Crystal, Symmetry, Case, Method, Remark, Mean Fermi velocity [×10⁵ m/s]
hexagonal Ba₂NiSi₃, P6̄2m, at the r2SCAN equilibrium geometry, DFT-HSE06, -, 5.68
trigonal Ti₆O, P3̄1m, at the r2SCAN equilibrium geometry, LAK, -, 2.77
orthorhombic Mg₂Au, Pnma, "r²SCAN geometry, b < a < c setting", DFT-PBEsol, -, 10.4
La4C2Br5, Immm, "r2SCAN structure, axes a < b < c", r2SCAN + spin-orbit coupling, "without dispersion, so weakly bound layers or chains may lie too far apart", 4.33
tetragonal CaIrSi₃, I4mm, at the r2SCAN equilibrium geometry, LAK, -, 6.39
cubic Li₂IrIn, F4̄3m, at the r2SCAN equilibrium geometry, r2SCAN + spin-orbit coupling, -, 8.09
L21 Ni₂HfGa, -, at the r2SCAN equilibrium geometry, DFT-HSE06, -, 4.91
Bi2Nb3S6, P63/mcm, r2SCAN structure, r2SCAN + spin-orbit coupling, -, 3.39
tetragonal SrAg₂Si₂, I4/mmm, at the r2SCAN equilibrium geometry, r2SCAN + spin-orbit coupling, -, 9.02
LiPtGa2, Fm-3m, r2SCAN structure, LAK, -, 11.6
tetragonal BaNb₇O₉, P4/mmm, at the r2SCAN equilibrium geometry, LAK, -, 4.74
Ni3Sn-type LaAl₃, P6₃/mmc, at the r2SCAN equilibrium geometry, DFT-PBEsol, -, 5.53
hexagonal Zr₅ZnSn₃, P6₃/mcm, at the r2SCAN equilibrium geometry, DFT-PBEsol, -, 3.21
BaPt4Ge12, Im-3, r2SCAN structure, DFT-PBEsol, -, 4.57
tetragonal CoPdP, P4/nmm, at the r2SCAN equilibrium geometry, DFT-HSE06, -, 5.69
tetragonal Ba₃Ir₄Ge₁₆, I4/mmm, at the r2SCAN equilibrium geometry, r2SCAN + spin-orbit coupling, -, 3.26